DFT results

Compound, System, Theory, Remark, Stable charge state throughout the Si band gap [e]
O vacancy with added S near the interface of HfO2/SiO2 on Si(001), "depth 0.1 Å into a-SiO2 above interface 1, the upper Si(001) face", r²SCAN, one site in one model; shallow levels aren't counted; includes a wider rearrangement of the stack, 0.00
"S_Si–H near the SiO2-on-Si(001) interface, model 3", "located in Si, interface 1 at a distance of 3.7 Å", r²SCAN, one site in one model; shallow levels aren't counted, 1